Simulation summary

We ran r2SCAN+rVV10 on Heusler Cu2ZrAl in Fm-3m and found that its E_f is -0.39 eV atom⁻¹. We ran DFT (r2SCAN) on Ga₂₇SbAs₂₆ in F4̄3m and found that its E_f is -0.44 eV atom⁻¹. We ran r2SCAN+rVV10 on ZrIn₃ in I4/mmm and found that its E_f is -0.36 eV atom⁻¹. We ran r2SCAN+rVV10 on SrGaGeH in P3m1 and found that its E_f is -0.61 eV atom⁻¹. We ran DFT (r2SCAN) on RhCu26 in Fm-3m and found that its E_f is 0.00 eV atom⁻¹. We ran DFT (r2SCAN) on BiPO₄ in P2₁/m and found that its E_f is -2.09 eV atom⁻¹. In the lab, BiPO4 (monoclinic, P21/c) shows a formation enthalpy of -1173 kJ/mol, or -2.026 eV/atom. When zinc blende GaBi is calculated with DFT (r2SCAN), the E_f is -0.03 eV atom⁻¹. We ran DFT (r2SCAN) on ThMg₂Sn₂ in P4/mmm and found that its E_f is -0.35 eV atom⁻¹.